DFT results

compound & system & theory & remark & result \\
\hline
Pca2₁ Hf$_{0.5}$Zr$_{0.5}$O$_2$ with 6.25% Y on cation sites, compensated by vacancies on 1.56% of O sites & uniform cation-plane-crossing switching path through Pbcm (oxygen crosses), (111) film, ε$_{biax}$ = -2%, one quasirandom Hf$_{15}$Zr$_{15}$Y$_2$O$_{63}$ cell & r²SCAN+rVV10 & not checked against measurements & polarisation switching barrier 133.3 meV per formula unit; reaction energy of polarization switching, E$_{final}$ − E$_{initial}$, without dopant rearrangement 9.3 meV per formula unit; c-axis spontaneous polarization, half the polarization change on switching 65.3 μC cm⁻²; out-of-plane component of the spontaneous polarization (P$_s$) 38.9 μC cm⁻² \\
Pca2₁ Hf$_{0.5}$Zr$_{0.5}$O$_2$ with 3.12% Co on cation sites, compensated by vacancies on 1.56% of O sites & fully relaxed, one Zr$_{16}$Hf$_{15}$CoO$_{63}$ SQS, uniform switching through the tetragonal P4_2/nmc structure & DFT (PBEsol) & not checked against measurements & polarisation switching barrier 46.8 meV per formula unit; reaction energy of polarization switching, E$_{final}$ − E$_{initial}$, without dopant rearrangement 10.1 meV per formula unit; c-axis spontaneous polarization, half the polarization change on switching 50.2 μC cm⁻² \\
Pca2₁ HfO$_2$ with 6.25% Ni on cation sites, compensated by vacancies on 3.12% of O sites & fully relaxed, one Hf$_{30}$Ni$_2$O$_{62}$ SQS, uniform switching through the tetragonal P4_2/nmc structure & r²SCAN+rVV10 & not checked against measurements; the tetragonal structure is distorted & polarisation switching barrier 62.4 meV per formula unit; reaction energy of polarization switching, E$_{final}$ − E$_{initial}$, without dopant rearrangement 7.8 meV per formula unit; c-axis spontaneous polarization, half the polarization change on switching 46.1 μC cm⁻² \\
wurtzite GaN with Ca on 16.7% of the cation sites and Ti on 16.7% of the cation sites & stress-free, one quasi-random Ga32Ca8Ti8N48 cell, uniform polarization reversal through the layered hexagonal structure & HSE06 on r²SCAN+rVV10 geometries & not checked against measurements & polarisation switching barrier 284.6 meV per formula unit \\
Pca2₁ Hf$_{0.5}$Zr$_{0.5}$O$_2$ with 6.25% Ga on cation sites, compensated by vacancies on 1.56% of O sites & uniform cation-plane-crossing switching path through Pbcm (oxygen crosses), (001) film, ε$_{biax}$ = -2%, one quasirandom Hf$_{15}$Zr$_{15}$Ga$_2$O$_{63}$ cell & r²SCAN+rVV10 & not checked against measurements & polarisation switching barrier 121.6 meV per formula unit; reaction energy of polarization switching, E$_{final}$ − E$_{initial}$, without dopant rearrangement 9.5 meV per formula unit; c-axis spontaneous polarization, half the polarization change on switching 69.7 μC cm⁻² \\
wurtzite GaN with 8.33% Sc on the cation sublattice & uniform switching path through layered-hexagonal, (0001) film, ε$_{biax}$ = 0%, one quasirandom Ga$_{44}$Sc$_4$N$_{48}$ cell & DFT (LDA) & not checked against measurements & polarisation switching barrier 512.2 meV per formula unit; reaction energy of polarization switching, E$_{final}$ − E$_{initial}$, without dopant rearrangement -0.1 meV per formula unit \\
wurtzite GaN with 16.7% Lu on the cation sublattice & uniform switching path through layered-hexagonal, (0001) film, ε$_{biax}$ = +3%, one quasirandom Ga$_{40}$Lu$_8$N$_{48}$ cell & DFT (LDA) & not checked against measurements & polarisation switching barrier 307.3 meV per formula unit; reaction energy of polarization switching, E$_{final}$ − E$_{initial}$, without dopant rearrangement 0.3 meV per formula unit; c-axis spontaneous polarization, half the polarization change on switching 111.8 μC cm⁻² \\
Zn/O co-substituted wurtzite Al$_{0.75}$Sc$_{0.25}$N (2.08% of cation sites Zn, 2.08% of anion sites O) & no applied stress, one quasirandom Al$_{35}$Sc$_{12}$ZnN$_{47}$O supercell, lowest-energy route found for polarity inversion of 48 f.u., path unconstrained & r²SCAN+rVV10 & not checked against measurements & polarisation switching barrier 77.8 meV per formula unit \\
Pca2₁ HfO$_2$ with 3.12% Mg on cation sites, compensated by vacancies on 1.56% of O sites & -1% biaxially strained (001) film, disorder represented by a single Hf$_{31}$MgO$_{63}$ SQS, concerted polarization flip along the tetragonal pathway & DFT (r2SCAN) & not checked against measurements & polarisation switching barrier 73.4 meV per formula unit; reaction energy of polarization switching, E$_{final}$ − E$_{initial}$, without dopant rearrangement 10.3 meV per formula unit; c-axis spontaneous polarization, half the polarization change on switching 51.6 μC cm⁻² \\
nitrogen-doped polar orthorhombic HfO$_2$ (space group Pca2_1), N on 6.25% of anion sites, compensating V_O on 3.12% of O sites & σ = 0, Hf$_{32}$O$_{58}$N$_4$ cell, lowest unconstrained +P → −P path found for 32 f.u. & DFT (r2SCAN) & not checked against measurements & polarisation switching barrier 32.4 meV per formula unit \\
Al-doped polar orthorhombic HfO$_2$ (Pca2₁) with Al on 12.5% of cation sites, compensating vacancies on 3.12% of O sites, and the dopants filling adjacent cation planes normal to b in turn & polarization flipped uniformly in a stress-free Hf$_{28}$Al$_4$O$_{62}$ cell, Pbcm route with oxygen moving to the other side of the cation planes & DFT (LDA) & not checked against measurements & polarisation switching barrier 172.6 meV per formula unit; reaction energy of polarization switching, E$_{final}$ − E$_{initial}$, without dopant rearrangement 0.9 meV per formula unit; c-axis spontaneous polarization, half the polarization change on switching 74.2 μC cm⁻² \\
Pca2₁ ZrO$_2$ with 3.12% Mg on cation sites, compensated by vacancies on 1.56% of O sites & fully relaxed, one Zr$_{31}$MgO$_{63}$ SQS, uniform switching through the tetragonal P4_2/nmc structure & HSE06 on r²SCAN+rVV10 geometries & not checked against measurements & polarisation switching barrier 30.5 meV per formula unit \\
Mg/O co-substituted wurtzite GaN (8.33% of cation sites Mg, 8.33% of anion sites O) & no applied stress, one quasirandom Ga$_{44}$Mg$_4$N$_{44}$O$_4$ supercell, lowest-energy route found for polarity inversion of 48 f.u., path unconstrained & DFT (r2SCAN) & not checked against measurements & polarisation switching barrier 102.3 meV per formula unit \\
magnesium- and tantalum-codoped wurtzite AlN, with 16.7% and 8.33% of cation sites occupied, respectively & film orientation (0001), +1% biaxial strain, single quasi-random Al$_{36}$Mg$_8$Ta$_4$N$_{48}$ supercell, lowest unconstrained path located for switching 48 formula units & r²SCAN+rVV10 & not checked against measurements & polarisation switching barrier 77.5 meV per formula unit \\
Ti-doped wurtzite GaN with Ti on 18.8% of cation sites and charge-compensating vacancies on 6.25% of cation sites & no applied stress, one quasirandom Ga$_{36}$Ti$_9$N$_{48}$ supercell, lowest-energy route found for polarity inversion of 48 f.u., path unconstrained & r²SCAN+rVV10 & not checked against measurements & polarisation switching barrier 94.0 meV per formula unit \\
polar orthorhombic (Pca21) Hf0.5Zr0.5O2 with Er on 6.25% of the cation sites and compensating vacancies on 1.56% of the O sites & stress-free, one quasi-random Hf15Zr15Er2O63 cell, uniform polarization reversal with oxygen crossing the cation planes, through Pbcm & HSE06 on r²SCAN+rVV10 geometries & not checked against measurements & polarisation switching barrier 177.5 meV per formula unit \\